* gaseous SnF2(OH)2, name: difluorodihydroxotin: G0W0@ωB97X-D3(BJ)//ωB97X-D3(BJ) (remark: not checked against measurements) binding energy of occupied level 8 (counted from the highest, with levels of like energy grouped) 19.4 eV, binding energy of occupied level 9 (counted from the highest, with levels of like energy grouped) 31.7 eV, binding energy of occupied level 10 (counted from the highest, with levels of like energy grouped) 36.2 eV
* gaseous SbMe2(NHtBu), name: (tert-butylamido)dimethylantimony: G0W0@ωB97X-D3(BJ)//ωB97X-D3(BJ) (remark: not checked against measurements) binding energy of occupied level 8 (counted from the highest, with levels of like energy grouped) 13.8 eV, binding energy of occupied level 9 (counted from the highest, with levels of like energy grouped) 14.2 eV, binding energy of occupied level 10 (counted from the highest, with levels of like energy grouped) 15.0 eV, binding energy of occupied level 11 (counted from the highest, with levels of like energy grouped) 15.8 eV, binding energy of occupied level 12 (counted from the highest, with levels of like energy grouped) 16.8 eV, binding energy of occupied level 13 (counted from the highest, with levels of like energy grouped) 18.2 eV
* gaseous SeF2, name: selenium difluoride: G0W0@ωB97X-D3(BJ)//ωB97X-D3(BJ) (remark: not checked against measurements) binding energy of occupied level 8 (counted from the highest, with levels of like energy grouped) 23.7 eV, binding energy of occupied level 9 (counted from the highest, with levels of like energy grouped) 37.1 eV, binding energy of occupied level 10 (counted from the highest, with levels of like energy grouped) 38.0 eV
* gaseous SbFCl2, name: dichlorofluoroantimony: G0W0@ωB97X-D3(BJ)//ωB97X-D3(BJ) (remark: not checked against measurements) binding energy of occupied level 8 (counted from the highest, with levels of like energy grouped) 15.5 eV, binding energy of occupied level 9 (counted from the highest, with levels of like energy grouped) 19.1 eV, binding energy of occupied level 10 (counted from the highest, with levels of like energy grouped) 25.1 eV, binding energy of occupied level 11 (counted from the highest, with levels of like energy grouped) 26.0 eV, binding energy of occupied level 12 (counted from the highest, with levels of like energy grouped) 36.1 eV
* gaseous Ga(acac), name: (acetylacetonato)gallium: G0W0@ωB97X-D3(BJ)//ωB97X-D3(BJ) (remark: not checked against measurements) binding energy of occupied level 8 (counted from the highest, with levels of like energy grouped) 14.4 eV, binding energy of occupied level 9 (counted from the highest, with levels of like energy grouped) 14.5 eV, binding energy of occupied level 10 (counted from the highest, with levels of like energy grouped) 14.7 eV, binding energy of occupied level 11 (counted from the highest, with levels of like energy grouped) 15.3 eV, binding energy of occupied level 12 (counted from the highest, with levels of like energy grouped) 16.4 eV, binding energy of occupied level 13 (counted from the highest, with levels of like energy grouped) 16.5 eV
* gaseous InMe2(OPh), name: dimethyl(phenoxo)indium: G0W0@ωB97X-D3(BJ)//ωB97X-D3(BJ) (remark: not checked against measurements) binding energy of occupied level 8 (counted from the highest, with levels of like energy grouped) 13.4 eV, binding energy of occupied level 9 (counted from the highest, with levels of like energy grouped) 14.1 eV, binding energy of occupied level 10 (counted from the highest, with levels of like energy grouped) 14.4 eV, binding energy of occupied level 11 (counted from the highest, with levels of like energy grouped) 15.0 eV, binding energy of occupied level 12 (counted from the highest, with levels of like energy grouped) 15.6 eV, binding energy of occupied level 13 (counted from the highest, with levels of like energy grouped) 16.7 eV